Mo(110)-(2×1) with 0.5 ML of O in threefold hollow sites, C atom (in C4H10AlO; bonded to 3 H and Al) of reacted AlMe2(OiPr) (split into C4H10AlO (on Mo and O) and CH3 (on Mo)), at a coverage of 0.89/nm²
functional: r2SCAN on r2SCAN+rVV10 geometries
remark: other products may be lower
Bader charge of C (ground state): -0.77 e

p(2×2)-O/Ir(111) (0.25 ML, fcc hollow), C atom (in CH3In; bonded to 3 H and In) of reacted InMe3 (split into CH3In (on Ir) and 2 × CH3 (on Ir)), at a coverage of 0.98/nm²
functional: r2SCAN on r2SCAN+rVV10 geometries
remark: other products may be lower
Bader charge of C (ground state): -0.43 e
Bader charge of C (with the core hole, counting its charge): -1.20 e
adsorbate's gain of Bader electrons with the core hole (which overstates the charge transfer): 0.80